With r2SCAN+rVV10, we obtain for K₂Y₂NpSe₆ (C2/m) a cell volume per atom of 31.0 Å³/atom. Calculations on Mo₂AsS₂ (P2₁/m) with r2SCAN yield a mean imaginary part of the interband dielectric function from 800 to 2500 nm of 14. Calculations on Li3BaMnN3 (R-3) with r2SCAN yield a density of states effective mass for electrons of 11 m_0, a N_C (300 K) of 8.7e+20 cm⁻³, an energy separation to the next conduction band of the same spin of 0.01 eV, an effective mass of a hole (m*_h) of 6.8 m_0, a DOS effective mass m*_DOS (holes) of 10 m_0 and an effective density of states for holes at room temperature of 8.2e+20 cm⁻³. Calculations on BaCaGeSe₄ (P2₁/m) with r2SCAN+rVV10 yield an energy above the ground-state hull of 31 meV/atom, an E_coh per atom of 4.27 eV per atom and a D_calc of 4.73 g/cm^3. Calculations on Nb₃WSe₈ (Cm) with HSE06 yield a calculated smallest valence-to-conduction band separation at the same k-point of 0.48 eV. Calculations on NH₄InI₄ (I4₁/a) with r2SCAN+rVV10 yield a shortest N–H distance of 1.03 Å and a shortest In–I distance of 2.74 Å. Calculations on Sc₄MgZnGa₂ (R3̄m) with r2SCAN yield a number of 4p electrons per gallium atom in filled states of 3.0 and a DOS-weighted average of E − E_F over occupied Ga 4p states of -2.28 eV. Calculations on KTl₂AsBr₆ (R3̄) with r2SCAN+rVV10 yield an electron effective mass m* of 1.10 m_0. With r2SCAN+rVV10, we obtain for RuSe₂Br₆ (C2/m) a m_h* along c of 1.5 m_0, an effective mass of holes in the b direction of 1.6 m_0 and a hole effective mass perpendicular to the bc plane of 2.3 m_0. With r2SCAN, we obtain for HfCo₂Ga₃ (P6/mmm) a DOS at the Fermi level (SOC included) of 0.34 per eV per atom. With r2SCAN, we obtain for Mg₃Au₂Zn₂ (Cmmm) a g(E_F) of 0.28 per eV per atom. Calculations on CrRh₃As₄ (Pm) with r2SCAN yield an elastic constant C44 of 61.8 GPa, an elastic constant C55 of 80.1 GPa, an elastic constant C66 of 74.5 GPa, an elastic constant C15 of 5.0 GPa, an elastic constant C25 of 5.6 GPa and an elastic constant C35 of 3.3 GPa.